First-principles data

Compound, experiment, Functional, Remark, Result
Al0.4375Ga0.5625As0.0625Sb0.9375/GaSb interface on GaSb(001), -, HSE06 + SOC, -, electron barrier from the first layer into the second -0.295 eV; hole barrier from the first layer into the second -0.225 eV; calculated first layer's gap 1.11 eV; calculated second layer's gap 0.589 eV
In0.0625Al0.1875Ga0.75N/GaN interface on GaN(10−10), -, HSE06 + SOC, -, electron barrier from the first layer into the second -0.0258 eV; calculated first layer's gap 3.31 eV; calculated second layer's gap 3.22 eV
ZnCdSe (50% Zn)/Zn0.5625Cd0.3125Mg0.125Se interface on InP(001), -, HSE06 + SOC, -, electron barrier from the first layer into the second 0.190 eV; hole barrier from the first layer into the second 0.0548 eV; calculated first layer's gap 1.75 eV; calculated second layer's gap 2.00 eV
La0.5Bi0.5Ga0.5Y0.5O3/SrHfO3 interface on KTaO3(001), -, a dielectric-dependent hybrid + SOC, this method failed a lab check: barrier for electrons, electron barrier from the first layer into the second 1.10 eV
SiSn (12.5% Sn)/Ge interface on Si0.875Sn0.125(001), -, HSE06 + SOC, -, electron barrier from the first layer into the second 0.420 eV; hole barrier from the first layer into the second -0.555 eV; calculated first layer's gap 0.829 eV; calculated second layer's gap 0.694 eV
Si0.875Sn0.125/Si on Si0.875Sn0.125(110), -, HSE06 + SOC, -, electron barrier from the first layer into the second -0.0889 eV; hole barrier from the first layer into the second 0.186 eV; calculated first layer's gap 0.839 eV; calculated second layer's gap 0.936 eV
β-(In0.125Ga0.875)2O3/β-Al0.5In0.25Ga1.25O3 interface on β-Al0.25In0.25Ga1.5O3(010), -, a dielectric-dependent hybrid + SOC, -, electron barrier from the first layer into the second 0.433 eV; calculated first layer's gap 4.79 eV; calculated second layer's gap 5.11 eV
InGaAs (12.5% In)/AlP interface on GaAs(001), -, HSE06 + SOC, -, electron barrier from the first layer into the second -0.162 eV; hole barrier from the first layer into the second 0.959 eV; calculated first layer's gap 1.09 eV; calculated second layer's gap 1.89 eV
InGaAs (93.75% In)/InGaAs (68.75% In) interface on InAs(001), -, HSE06 + SOC, -, electron barrier from the first layer into the second 0.0153 eV; hole barrier from the first layer into the second -0.0871 eV; calculated first layer's gap 0.277 eV; calculated second layer's gap 0.205 eV
ZnCdSe (56.25% Zn)/ZnMgSe (12.5% Zn) interface on Zn0.75Cd0.25Se(001), -, HSE06 + SOC, -, electron barrier from the first layer into the second 0.746 eV; hole barrier from the first layer into the second 0.765 eV; calculated first layer's gap 1.79 eV; calculated second layer's gap 3.30 eV
Ge/CdMgS (18.75% Cd) interface on Ge(110), -, HSE06 + SOC, this method failed a lab check: barrier for electrons, electron barrier from the first layer into the second 0.309 eV
CdTe/CdMgTe (18.75% Cd) interface on Hg0.5Mg0.5Te(001), -, HSE06 + SOC, -, electron barrier from the first layer into the second 0.750 eV; hole barrier from the first layer into the second 0.558 eV; calculated first layer's gap 1.26 eV; calculated second layer's gap 2.57 eV
GaAs0.375P0.625/Al0.625Ga0.375As on GaAs(001), -, HSE06 + SOC, -, electron barrier from the first layer into the second 0.0810 eV; hole barrier from the first layer into the second 0.192 eV; calculated first layer's gap 1.68 eV; calculated second layer's gap 1.95 eV
β-(In0.25Ga0.75)2O3/β-Al0.5In0.5GaO3 interface on β-In0.25Ga1.75O3(−201), -, a dielectric-dependent hybrid + SOC, -, electron barrier from the first layer into the second 0.262 eV; calculated first layer's gap 4.54 eV; calculated second layer's gap 4.73 eV
InAlAs (68.75% In)/GaAsSb (75% Sb) interface on InP(110), -, HSE06 + SOC, -, electron barrier from the first layer into the second 0.364 eV; hole barrier from the first layer into the second -0.720 eV; calculated first layer's gap 1.02 eV; calculated second layer's gap 0.669 eV
β-(Al0.75Ga0.25)2O3/β-AlGaO3 interface on β-(Al0.75Ga0.25)2O3(001), -, a dielectric-dependent hybrid + SOC, -, electron barrier from the first layer into the second -0.403 eV; calculated first layer's gap 7.04 eV; calculated second layer's gap 6.47 eV
GaAs/InGaAs (43.75% In) interface on GaAs(001), -, HSE06 + SOC, -, electron barrier from the first layer into the second -0.357 eV; hole barrier from the first layer into the second -0.163 eV; calculated first layer's gap 1.30 eV; calculated second layer's gap 0.784 eV
CdMgS (93.75% Cd)/ZnMgSe (50% Zn) interface on ZnS0.4375Te0.5625(001), -, HSE06 + SOC, -, electron barrier from the first layer into the second 0.905 eV; hole barrier from the first layer into the second -0.253 eV; calculated first layer's gap 2.21 eV; calculated second layer's gap 2.86 eV
LaGa0.5Sc0.5O3/BiGa0.5Sc0.5O3 interface on BiGa0.5Sc0.5O3(001), -, a dielectric-dependent hybrid + SOC, this method failed a lab check: barrier for electrons, electron barrier from the first layer into the second -2.30 eV
Ge/GaAs interface on GaAs(110), "the interface of GaAs with Ge: conduction band offset = 0.15 eV (in size, p-Ge on N,P-GaAs, C-V intercept)", HSE06 + SOC, this method failed a lab check: barrier for electrons, electron barrier from the first layer into the second 0.0106 eV
Si/SiGe (56.25% Ge) interface on Si(001), -, HSE06 + SOC, -, electron barrier from the first layer into the second 0.196 eV; hole barrier from the first layer into the second -0.586 eV; calculated first layer's gap 1.12 eV; calculated second layer's gap 0.733 eV
La0.5Y0.5Al0.25Ga0.75O3/LaAlO3 interface on LaAlO3(001), -, a dielectric-dependent hybrid + SOC, this method failed a lab check: barrier for electrons, electron barrier from the first layer into the second -0.957 eV
InAs/InP interface on AlP0.25Sb0.75(001), the interface of InP with InAs: conduction band offset = 0.5 eV (InP's edge is the higher), HSE06 + SOC, -, electron barrier from the first layer into the second 0.478 eV; hole barrier from the first layer into the second 0.400 eV; calculated first layer's gap 0.315 eV; calculated second layer's gap 1.19 eV
Y0.5Bi0.5ScO3/KTaO3 interface on KNbO3(001), -, a dielectric-dependent hybrid + SOC, this method failed a lab check: barrier for electrons, electron barrier from the first layer into the second -1.38 eV